Computed values

Crystal, Space group, Case, Functional, Remark, Ionization potential [eV]
PbBrI, R3m, "sheet, 3 layers", vdW-DF-cx, doubtful, 6.9